DD-r2SCAN predicts that Sr replacing La neighboring Hf replacing La (Sr_La–Hf_La) in hexagonal La₂O₃ (lowest formation energy configuration for each q) (remark: the supercell may bias an open shell's anisotropy; unreliable, as a carrier is only weakly bound; not checked against measurements) has a lowest principal value of the elastic dipole (positive if it expands the crystal) (charge -1, Fermi level at the valence band top) of -2.3 eV, a middle principal value of the elastic dipole (positive if it expands the crystal) (charge -1, Fermi level at the valence band top) of -1.4 eV and a highest principal value of the elastic dipole (positive if it expands the crystal) (charge -1, Fermi level at the valence band top) of 2.9 eV.
PBEsol on r2SCAN geometries predicts that vacancy-assisted Au migration in IrSi [Pnma] (substitutional on the Ir site, paired with an Ir vacancy, b < a < c setting) (remark: not checked against measurements) has a solute-vacancy binding energy (positive if they attract) of 0.05 eV.
PBEsol ΔSCF on r2SCAN+rVV10 geometries gives a surface Ti atom (bonded to 5 O, and to F of the adsorbate; 0.7 Å below the adsorbate-free surface's top heavy atom) beside intact adsorbed XeF2 on clean anatase TiO₂(101) surface (adsorption density 0.86 nm⁻²) (remark: its lab check passed, but had no case like this; at best metastable, as a reacted form is lower; less sure for a transition metal in a compound) a core-level Ti 2p3/2 binding-energy shift (relative to the substrate's own line) of 0.07 eV.
RPBE//r2SCAN+rVV10 predicts that the etch step *In + *OH + HF(g) + NH3(g) → *In-F + H2O(g) + NH3(g) (HF turning OH into H2O, with NH3 as the proton's relay) on hydroxylated bixbyite In₂O₃(111) with 3.4 bridging OH per nm² (1.78 nm² supercell) (remark: not checked against measurements; a better way to the gas may need less; includes a rearrangement after desorption) has a desorption energy of both gaseous products of 0.97 eV.
rev-vdW-DF2 gives CH₃O adsorbed on F-precovered Ir(211) with 12.8 F atoms per nm² (1.09 nm² surface supercell) (remark: the layer rearranges into a higher form than its reference, and a lower one may exist) a shortest bond from adsorbate O to surface Ir of 2.02 Å, a C-H bond length within the adsorbate of 1.10 Å and a C-O bond length within the adsorbate of 1.45 Å.
rev-vdW-DF2 gives the band of the symmetric C-H stretch of CH3 bonded to Si (3 modes per cell) at the reacting site after the step N-H* + SiMe3(NMe2) → N-SiMe3* + HNMe2 on aminated monoclinic HfO₂(001) covered with bridging NH₂ (3.8 per nm²) and bridging OH (3.8 per nm²) (1.1 nm² supercell) (remark: the product may have lower forms) a mean length of the stretching bonds of 1.104 Å.
r2SCAN+rVV10 predicts that the etch step (*Ge)Si(OH)3 + HF(g) + H2O(g) → *GeH + H2O(g) + SiF(OH)3(g) (HF breaking the last Si-Ge back bond, with H2O as the proton's relay) on H-terminated Ge(111) (one H per surface Ge atom) (1.25 nm² supercell) has a zero-point correction to the activation barrier (from the adsorbed state) of 0.01 eV, a zero-point correction to the transition-state energy (relative to the separated reactants) of 0.21 eV, a zero-point correction to the co-adsorption energy of both molecules before reaction of 0.19 eV and a zero-point correction to the reaction energy (from the separated reactants to the separated products) of -0.01 eV.
r2SCAN on HSE06 geometries gives N replacing O neighboring N replacing O (N_O–N_O) in ZrHfO₄ [Pc] (polar orthorhombic phase, Hf and Zr in alternate (001) planes, charge +3, spin 1/2, on the O site with 2 Hf and 1 Zr at a mean 2.11 Å and the O site with 2 Hf and 2 Zr at a mean 2.19 Å, about C1 symmetry, nucleus: O with 1 Hf at 2.01 Å and 2 Zr at 2.05 to 2.13 Å, 2.89 Å from the atom with the most spin) (remark: in a test radical the isotropic part was over 25% off the all-electron value) an isotropic ¹⁷O hyperfine coupling a of -7.40 MHz and an axial ¹⁷O hyperfine coupling b (A∥ = a + 2b) of -2.70 MHz.
r2SCAN with semicore states predicts that an amorphous ternary oxide containing gallium and zinc in a mole ratio of 1 to 5 (defects: none) (remark: such values missed their lab check; a learned potential made the glass) has a mean size of the quadrupole coupling C_Q of ⁶⁷Zn (highest of 7 quenched samples) of 24.0 MHz, a scatter (1σ) of the mean size of the quadrupole coupling C_Q of ⁶⁷Zn (over 7 quenched samples) of 0.7 MHz, a mean size of the quadrupole coupling C_Q of ⁷¹Ga (mean over 7 quenched samples) of 16.7 MHz, a mean size of the quadrupole coupling C_Q of ⁷¹Ga (lowest of 7 quenched samples) of 14.6 MHz, a mean size of the quadrupole coupling C_Q of ⁷¹Ga (highest of 7 quenched samples) of 19.6 MHz and a scatter (1σ) of the mean size of the quadrupole coupling C_Q of ⁷¹Ga (over 7 quenched samples) of 1.9 MHz.
r²SCAN gives a Zn atom (bonded to 4 O at 1.93 to 2.02 Å) (the lower in coupling of 2 such) in amorphous phase of In-Ga-Zn-O with 1:3:6 cation stoichiometry (pristine structure from quench run 5) (remark: such values missed their lab check; a learned potential made the glass; the sign means little, as η is near 1) a quadrupole coupling C_Q of ⁶⁷Zn of -9.9 MHz and a field-gradient asymmetry η of 0.90.
r2SCAN+rVV10 predicts that the etch step PF3(g) → F (on 1 Al) + PF2 (on 1 Al and 1 O), with the surface's Al-O parted (PF3 breaking its P-F bond) on bare α-Al₂O₃(0001) slab (1.37 nm² supercell) (remark: not checked against measurements) has an activation barrier (from the adsorbed state) of 0.30 eV, a transition-state energy (relative to the separated reactants) of -0.53 eV and a reverse barrier of 1.54 eV.
RPBE//rev-vdW-DF2 predicts that the reaction (Cp)* → CHCHCHCHCH* on Al-terminated Ni2Al3(10-11) (remark: not checked against measurements) has a reaction energy (each species adsorbed separately) of 0.31 eV.
r2SCAN+rVV10 predicts that the reaction SbH3(g) → SbH2* + H* (dissociative adsorption; SbH2 goes to the Sn atom and H to the Ge atom) at the two atoms of one dimer (bare Ge and bare Sn) on otherwise H-covered Ge(001)-2×1 (2.56 nm² cell) (remark: not checked against measurements) has an adsorption energy before reaction (negative if bound) of -0.79 eV and a reaction energy (from the separated reactants to the product, at the best site found) of -1.93 eV.
LAK on r2SCAN geometries predicts that a Ga atom (neighbours O at 1.83, 1.83, 1.85 and 1.88 Å; nearest metal Ga at 2.88 Å; 1.93 Å from the defect) at an O vacancy (charge +2; the missing O was bonded to 2 Ga and 1 Zn; nearest metals Ga at 1.9 Å, Ga at 2.2 Å, Zn at 2.5 Å, Ga at 3.4 Å and Ga at 3.5 Å) in amorphous ternary oxide containing gallium and zinc in a mole ratio of 2 to 1 (remark: such values missed their lab check; a learned potential made the glass; the sign means little, as η is near 1) has a quadrupole coupling C_Q of ⁷¹Ga of -23.1 MHz and a field-gradient asymmetry η of 0.89.
harmonic transition-state theory on r2SCAN+rVV10//rev-vdW-DF2 gives the reaction Al(CH3)F* → AlF* + CH3* on Al-terminated NiAl(100) (remark: the same calculation in rev-vdW-DF2 missed its lab check on barriers) a log10 of the forward rate constant in s⁻¹ (200 °C) of 5.3, a log10 of the forward rate constant in s⁻¹ (300 °C) of 6.5, a log10 of the forward rate constant in s⁻¹ (400 °C) of 7.4 and a log10 of the backward rate constant in s⁻¹ (300 °C, per site at unit coverages) of 4.1.
r2SCAN ΔSCF on HSE06 geometries gives a Si atom (bonded to 3 Si at 2.39 to 2.44 Å; 0.0 Å from the defect's centre; 0.2 Å into the Si from the Si/SiO2 interface at the channel's upper face) at a Si dangling bond (backed by three Si) (charge -1; 0.2 Å into the Si from the Si/SiO2 interface at the channel's upper face) in a stack of Hf₀.₅Zr₀.₅O₂/SiO₂/Si(001) (remark: atoms' shifts narrowly missed their lab check; one small model of the interface; the frozen core made Si's shifts 12% too large in test molecules) a core-level Si 2p binding-energy shift (relative to the mean line inside the Si without the defect) of -1.22 eV.
r2SCAN on r2SCAN+rVV10 geometries gives an F atom (in a molecule with no bond to the surface; bonded to Br) of intact adsorbed BrF3 on α-cristobalite SiO₂ (101) with silanol number αOH = 4.9 nm⁻² (single silanols) (adsorption density 0.61 nm⁻²) (remark: less sure, as electrons probably drifted into a level that the hole pulls down) a Bader charge of F (with the core hole, counting its charge) of 0.09 e and an adsorbate's gain of Bader electrons with the core hole (which overstates the charge transfer) of 0.30.
PBEsol ΔSCF on r2SCAN+rVV10 geometries gives a C atom (in CO; bonded to O, and to 4 W of the surface) of the adsorbed product of the step Co(C5H5)(CO)* → Co(C5H5)* + CO* (earlier: CoCp(CO)2 dissociates at its bond to CO) on clean W(110) (adsorption density 0.88 nm⁻²) (remark: its lab check passed, but had no case like this; the product may have lower forms) a core-level C 1s binding energy (from the Fermi level, calibrated to one measured line) of 284.94 eV.
r²SCAN gives substitutional Zn on an Si site near the amorphous SiO₂/amorphous InGaZnO₄ interface (z = 2.1 Å into a-SiO₂ (z = 0 at interface 2), bonding neighbors: 4 O) (remark: one site in one model; a metastable level in HSE06; includes a wider rearrangement of the stack; not converged with the cell's size; the same calculation in HSE06 missed its lab check) a transition level above valence band of amorphous InGaZnO4 (-1/-2) of 1.07 eV.
rev-vdW-DF2 gives the Al(CH₃)₂Cl/CoAl(110) adsorption system (Al/Co-terminated, 3.3 CH₂CHCH₂/nm² preadsorbed) (0.91 nm² surface supercell) (remark: this method missed its lab check on clean surfaces) an adsorption energy (negative if bound) of -1.47 eV.
optB88-vdW//rev-vdW-DF2 gives the reaction Ti(CH3CH(CH3)O)4* → Ti(CH3CH(CH3)O)3(CH3C(CH3)O)* + H* on Si-terminated C54-TiSi2(111) precovered with 8.8 Si per nm² (1.82 nm² cell) (remark: the same calculation in rev-vdW-DF2 missed its lab check on clean surfaces' barriers; the barrier may be too high, as the path starts above the reactants' lowest state; the search may have missed a lower arrangement of the layer; it binds differently on the clean surface) an energy of the transition state less that on the clean surface, both relative to the gas of 0.72 eV.
B3LYP-D4/C-PCM gives the aqueous cleavage of the Si-Cl bond of SiCl2(OH)-Cl by water (helped by HF) (3 further explicit waters, etchant at 1 mol/L, associative path) (remark: this method missed its lab check; another of the molecules may react from a side branch more easily) a Gibbs energy rise at 25 °C (between the two points that set ωB97M-V's barrier) of 55.2 kJ/mol.
HSE06 predicts that V_Ga near the Al₂O₃/In₀.₅Ga₀.₅As(001) interface with As termination (interface 1 (Al₂O₃ on the upper As-terminated (001) face of In₀.₅Ga₀.₅As), 5.4 Å into In₀.₅Ga₀.₅As, bonded to 4 As) (remark: one site in one model; the defect moves or rebonds away from this site; this method missed its lab check) has an isotropic As-75 hyperfine coupling of the atom with the most spin (charge state 0) of 682.3 MHz.
optB86b-vdW on r2SCAN geometries predicts that Fe migration by the vacancy mechanism in TaSi2 [P6222] (on Ta's site, paired with a vacancy of Ta) (remark: the same calculation in r2SCAN missed its lab check; an upper bound; a lower path may be missing) has an activation energy of diffusion at a fixed vacancy concentration of 5.00 eV.